When one In atom on free-standing pristine graphene sheet under 6% biaxial tension (at the top of the penetration barrier) is calculated with r2SCAN+rVV10, the distance from the sheet's mid-plane is 1.17 Å, the atoms-in-molecules (AIM) charge on In is 1.18 e, the μ_In (Hirshfeld) is 0.29 μ_B, the total spin moment of the cell is 1 μ_B, the shortest In–C interatomic distance is 2.11 Å and the deformation energy of the sheet is 10.56 eV.
When near-interface In_P in the Al2O3/In-terminated InP(001) system (1.1 Å into the InP from interface 2, the lower cation-terminated (001) face of InP against Al2O3, at a site bonded to 4 In) is calculated with TASK (remark: one site in one model; includes a wider rearrangement of the stack; the same calculation in HSE06 missed its lab check), the effective correlation energy U_eff at charge state +3 is -0.04 eV, the effective correlation energy U_eff at charge state +2 is 0.85 eV, the effective correlation energy U_eff at charge state +1 is -0.07 eV, the effective correlation energy U_eff at charge state 0 is 0.33 eV and the effective correlation energy U_eff at charge state -1 is 0.50 eV.
We ran RPBE on rescaled r2SCAN geometries on an additional Cl atom in a-Ru72B28 (in one cell, at the highest saddle of the easiest endless path, with nearby atoms B 1.82, Ru 2.24, Ru 2.25, Ru 2.30, Ru 2.51, Ru 2.76, Ru 2.79, Ru 2.87 Å away, without zero-point energy) (remark: not checked against measurements; a most stable site has a host atom moved to another place, and a lower one may have been missed; for H in metallic glasses such barriers are mostly above the measured ones; a learned potential made the glass) and found that its energy barrier to diffusion E_diff is 2.22 eV.
We ran harmonic transition-state theory on optB88-vdW//rev-vdW-DF2 on SiHI2(ads) → SiHI(ads) + I(ads) over Si-precovered (14.4 per nm²) Ru/Si-terminated RuSi(110) of the CsCl type (lateral cell area: 0.97 nm²) (remark: the same calculation in rev-vdW-DF2 missed its lab check on clean surfaces' barriers; the surface itself rearranges) and found that its log10 of the backward rate constant in site⁻¹ s⁻¹ at 300 °C and unit coverages is 7.2.
We ran r2SCAN-D4//ωB97X-D3(BJ) on the gas-phase reaction Rh(Me-amd)(CO)2 + Si2H6 → Rh(Me-amd)(SiH3)2(CO)2 (Me-amd: N,N'-dimethylacetamidinate) (remark: the same calculation in ωB97M-V missed its lab check on transition metals' reaction enthalpies) and found that its reaction enthalpy ΔH_r (298 K) is -58.8 kJ mol⁻¹.
We ran HSE06 on r2SCAN geometries on an In atom (with a share of the trapped electrons; neighbours O at 2.11, 2.14, 2.23 and 2.51 Å; nearest metal Zn at 2.83 Å; 1.56 Å from the defect) at an O vacancy with one H 3.3 Å away (charge -1; as H on metal; the missing O was bonded to 2 In and 2 Zn; the metals nearest to the vacant site are In at 1.6 Å, Zn at 1.8 Å, Zn at 2.0 Å, Zn at 2.3 Å and Zn at 3.6 Å) in amorphous InGaZnO_x (In/Ga/Zn molar ratio 5/1/6) (remark: such values missed their lab check, which had only other elements; a learned potential made the glass; it may ionize in a larger cell; metals trap two of the electrons, and in HSE06 such forms are almost never as stable as charge +1) and found that its ¹¹⁵In quadrupolar coupling constant C_Q is 293 MHz and its electric field gradient asymmetry parameter is 0.43.
When C on O's site next to Si on Al's site in alpha-Al2O3 (space group R-3c) (in its lowest form at each charge) is calculated with r2SCAN (remark: the supercell may bias an open shell's anisotropy; not checked against measurements), the gradient of formation energy against tensile biaxial strain, (001) plane, charge +1, p-type limit (E_F at VBM) is 35 meV/%, the dE_f/dε for uniaxial stress ∥ [100] (ε > 0 in tension, q = +1, E_F = E_VBM, min. over orientations) is -11 meV/% and the max. dE_f/dε over orientations (uniaxial stress ∥ [100], tensile ε > 0, q = +1, E_F = E_VBM) is 33 meV/%.
When the reaction H2O(g) → O(surface) + H2(g) on initially bare InP(110), after adsorbing 8.2 O per nm² (1.47 nm² cell) is calculated with HSE06//r2SCAN+rVV10 (remark: r2SCAN+rVV10 missed its lab check on metals; a rebuilt layer, which a real surface needn't reach), the average reaction energy from zero to this coverage is -0.33 eV.
We ran HSE06 on a complex of substitutional C on the O site and substitutional C on the O site (CO–CO) in baddeleyite (zirconium dioxide) (charge -1, spin 1/2, on the O site with 4 Zr at a mean 2.21 Å and the O site with 3 Zr at a mean 2.09 Å, about C1 symmetry, nucleus: C with 1 C at 1.44 Å and 4 Zr at 2.14 to 2.41 Å, part of the defect, 1.44 Å from the atom with the most spin) (remark: this charge is never the stable one) and found that its isotropic HFCC for ¹³C is -5.36 MHz, its anisotropic ¹³C HFC A_aniso (A∥ = A_iso + 2A_aniso) is 15.2 MHz, its Voronoi atomic spin population ρ is 0.190 electrons, its s-projected spin magnetization within the atom's PAW sphere is 0.002 electrons and its local p-channel spin population (PAW-sphere projection) is 0.073 electrons.
We ran ωB97M-V/SMD//B3LYP-D4 on the second intermediate along the aqueous H2O2 oxidation pathway of the In-As bond in In(OH)2(H2O)-AsH2, a model cluster for InAs (4 further explicit waters, etchant at 1 mol/L, multistep oxidation; at this point: with the bond whole and no new group other than water on the metal after the oxidant has split) and found that its Wiberg bond index (WBI) for the In-As bond to the departing group is 0.47, its IAO partial charge of the central In is 1.47 e and its intrinsic atomic orbital (IAO) charge of the departing arsenic is 0.75 e.
We ran r2SCAN molecular dynamics on the recoil ejection of F from the surface of (100) surface of MgO, initially bare, where 5.7 O per nm² are each replaced by 2 F (fluorine at the very top of the slab, attached through 3 F–Mg bonds, recoiling perpendicularly outward, 0 K, 1.41 nm² cell) (remark: not checked against measurements; the fragment may still share charge with the slab where its flight was stopped) and found that its threshold recoil energy E_th is 9.90 eV and its threshold recoil energy / frozen-atom removal energy is 1.29.
When a complex of substitutional Be on the Ga site and the Li interstitial (Be(Ga)–Li(i)) in wurtzite gallium nitride (space group P63mc) (charge 0, atom: Be with 4 N at 1.70 to 1.97 Å and 1 Li at 2.10 Å, part of the defect) is calculated with PBEsol ΔSCF on r2SCAN geometries (remark: such values missed their lab check, which had only other elements), the Be 1s core-level binding energy shift relative to substitutional Be on the Ga site in charge state -1 is 0.68 eV.